Computed values

Within r²SCAN, B2Li3O6Y (space group #14) is found to have a shear modulus μ of 44.9 GPa, a Young's modulus of 115 GPa, a ν of 0.28, a density of 3.08 g/cm^3, a modulus of hydrostatic compression of 87.1 GPa and an elastic anisotropy index Aᵁ of 0.36.